Calculated properties

formula  space group  theory  bulk modulus [GPa]
ordered HgS0.4Se0.4Te0.2  R3m  PBEsol  51
Rb2MgCdF6  Fm-3m  vdW-DF-C09  65
ordered AlGaTe0.5S0.5Se2  Pm  HSE06+D3(BJ)  47
SrV2PdO8  P-3  PBEsol  40
ordered Hf0.5Zr1.5Au  P4mm  PBEsol  135
Cu7Ge  Fm-3m  GFN1-xTB (tight binding)  76
BiAsTe2S  P2/m  rVV10  34
Cu3V2Zn  P4/mmm  PET-OMAD-S (machine-learned potential)  156
AlMgZn  I4mm  HSE12s  60
Li2SnGeS4  Cm  PBEsol  30
NZr2  P4_2/mnm  PET-OMAD-S (machine-learned potential)  169
NPdV2  R3m  PBEsol  237
AgGaS3Zn  Cm  PBEsol  74
Al3Cu2Ir2Pt  Cmm2  PBEsol  204
Cd5MgS4Te2  Cm  SevenNet-0 (machine-learned potential)  43
ordered Hf0.75Zr0.25C  Pm-3m  PBEsol  251